## B2 K4 Li1 Na1 P4 (space group Cm)
hybrid DFT (HSE06) results
calculated band gap Eg: 2.52 eV

## Al4 As3 Sb1 (space group I-42m)
vdW-DF3-opt2 results
calculated band gap Eg: 1.06 eV